DFT results

Crystal  Symmetry  System  Method  Remark  Result
tetragonal NiAl2  No. 141  -  SG4  -  density of states within about 0.2 eV of the Fermi level 0.409 states/eV per atom
tetragonal Co3Fe4  No. 139  -  GAM  -  density of states within about 0.2 eV of the Fermi level 0.514 states/eV per atom; spin polarisation near the Fermi level -48.62 %; largest spin moment on one atom 2.901 μB
orthorhombic Al3Fe5  No. 65  ε_[001] = -0.75%, uniaxial  PBEsol  -  density of states within about 0.2 eV of the Fermi level 0.959 states/eV per atom; spin polarisation near the Fermi level -33.41 %; largest spin moment on one atom 2.000 μB; energy relative to the unstrained cell 0.628 meV/atom; uniaxial stress, positive in tension -2.449 GPa
NbV5  P-3m1  +2% uniaxial strain along [0001], other dimensions held  LDA+SOC  -  density of states within about 0.2 eV of the Fermi level 1.746 states/eV per atom
cubic GaIr2Fe  No. 225  pressure: 6 GPa  v2-sregTM  -  density of states within about 0.2 eV of the Fermi level 0.683 states/eV per atom; mean Fermi velocity 2.493 10⁵ m/s; spin polarisation near the Fermi level -76.87 %; largest spin moment on one atom 3.152 μB
orthorhombic Ag2Nb  No. 71  with the lattice vectors of NbPt2  WC  -  density of states within about 0.2 eV of the Fermi level 0.683 states/eV per atom; mean Fermi velocity 3.806 10⁵ m/s
Sc2SiO  R-3m  -  LAK  -  density of states within about 0.2 eV of the Fermi level 0.480 states/eV per atom; mean Fermi velocity 4.387 10⁵ m/s
tetragonal HgHF  No. 129  -  TPSS  -  density of states within about 0.2 eV of the Fermi level 0.167 states/eV per atom
orthorhombic NiNbSi3  No. 65  -  LDA  -  density of states within about 0.2 eV of the Fermi level 0.494 states/eV per atom
trigonal Zn2Ni2NbTi  No. 164  under biaxial strain of -1.5% in the (0001) plane  WC  -  density of states within about 0.2 eV of the Fermi level 0.468 states/eV per atom
Co2B3  P63/mmc  -  r²SCAN  -  density of states within about 0.2 eV of the Fermi level 0.439 states/eV per atom; shear modulus (Hill average) 112.0 GPa; Young's modulus (Hill average) 296.1 GPa; elastic constant C11 328.9 GPa; elastic constant C12 229.3 GPa; elastic constant C13 204.2 GPa
tetragonal Sc2TeN  No. 123  -  PBEsol  -  density of states within about 0.2 eV of the Fermi level 0.362 states/eV per atom; mean Fermi velocity 6.059 10⁵ m/s; shear modulus (Hill average) 61.97 GPa; Young's modulus (Hill average) 154.1 GPa; elastic constant C11 191.2 GPa; elastic constant C12 75.64 GPa
monoclinic NiTa2As  No. 11  -  LDA  -  density of states within about 0.2 eV of the Fermi level 0.519 states/eV per atom
monoclinic ordered Cd0.8Hg0.2O  No. 12  under biaxial strain of +3.6% in the (001) plane  r²SCAN  doubtful: the average over energy may be far from the value at the Fermi level itself, and can even change the other way  density of states within about 0.2 eV of the Fermi level 0.165 states/eV per atom
Ta2TiSiC4  P3m1  +2% biaxial strain in the (10-10) plane  r²SCAN  -  density of states within about 0.2 eV of the Fermi level 0.459 states/eV per atom; energy relative to the unstrained cell 9.953 meV/atom; mean in-plane stress, positive in tension 6.184 GPa
tetragonal MoZr8  No. 139  -  r²SCAN  -  density of states within about 0.2 eV of the Fermi level 1.522 states/eV per atom